Calculated properties

r2SCAN meta-GGA predicts that the fluorine-on-oxygen substitutional defect in amorphous indium-gallium-zinc oxide (In:Ga:Zn molar ratio of 2:1:2) (oxygen site, original nearest neighbors: Ga 1.80 Å, Zn 1.96 Å, In 2.10 Å) (remark: a learned potential made the glass; not checked against measurements; one site in one model) has a reaction energy of filling the O vacancy (negative if favourable) (from ½F2, charge 0 when empty and +1 when filled, Fermi level at the conduction band minimum) of -4.25 eV and a reaction energy of filling the O vacancy (negative if favourable) (from ½F2, charge +2 when empty and +1 when filled, Fermi level at the conduction band minimum) of -4.18 eV.
HSE06 hybrid DFT gives O-site Cl in amorphous In-Zn mixed oxide ([In]:[Zn] = 1:3) (O site originally coordinated by four Zn atoms at 1.92, 1.96, 1.99 and 2.02 Å) (remark: a learned potential made the glass; not checked against measurements; one site in one model; includes a lasting rearrangement of the glass) a reaction energy of filling the O vacancy (negative if favourable) (from ½Cl2, charge 0 when empty and +1 when filled, Fermi level at the conduction band minimum) of -2.68 eV and a reaction energy of filling the O vacancy (negative if favourable) (from ½Cl2, charge +2 when empty and +1 when filled, Fermi level at the conduction band minimum) of -1.96 eV.